tetragonal Ag2Cu3 (space group P4/mmm), (110) surface plane, thickness t = 7.9 Å by PBEsol (remark: doubtful) → DOS within ~0.2 eV of EF 0.344 states/eV per atom
orthorhombic Pt5Cu (space group Cmmm) by r2SCAN → length of lattice vector a 3.884 angstrom, b lattice parameter 11.73 angstrom, lattice constant c 3.885 angstrom
tetragonal zinc orthotitanate, substitutional Cu impurity at the Zn site (6-fold site), 1-in-8 replacement by LDA (remark: doubtful: it includes the strain energy of another functional's geometry) → substitution energy 2.4 eV
NbW4S10 (space group Cm) by HSE12s → DOS within ~0.4 eV of EF 0.184 states/eV per atom
Ru4FeAl5 (space group P4/mmm) by r2SCAN (remark: doubtful; without LO-TO splitting) → top zone-centre optical mode 361 1/cm
orthorhombic Ta3B4 (space group Immm), substitutional Ru impurity at the Ta site (7-fold site), 1-in-15 replacement by rev-vdW-DF2 (remark: doubtful: it includes the strain energy of another functional's geometry) → substitution energy 1.6 eV
orthorhombic Fe5CoPt4 (space group Pmmm), substitutional Pd impurity at the Co site, 1-in-4 replacement by r2SCAN → length of lattice vector a 2.739 angstrom, b lattice parameter 3.627 angstrom, lattice constant c 13.67 angstrom, average bond length at the dopant site (12 nearest neighbors) 2.657 angstrom, ΔV/V (per-atom volumes) 0.640 %
tetragonal AgSn4Se5 (space group I4/m), (110) surface plane, thickness t = 6.5 Å by PBEsol → surface energy σ 0.3 J m⁻²
rhombohedral Ga2Al3BN6 (space group R3), neutral Al vacancy defect, 48 atoms/cell by r²SCAN+D4 → net magnetic moment of the simulation cell (spin only) 3 μ_B, maximum site-projected spin moment 0.524 μ_B
Mn2CoIn (space group F-43m), Zn substituting for Co, 1 in 8 by r2SCAN (remark: doubtful) → length of lattice vector a 6.231 angstrom, average bond length at the dopant site (8 nearest neighbors) 2.742 angstrom, ΔV/V (per-atom volumes) 1.106 %
Nb5Ni, (010) film, about 13 Å thick ({110} on the underlying cubic axes), with Ta for the outermost Nb by r2SCAN → DOS within ~0.2 eV of EF 1.143 states/eV per atom
Hf2TiNbSi8 (space group Pm) by PBEsol → DOS within ~0.4 eV of EF 0.363 states/eV per atom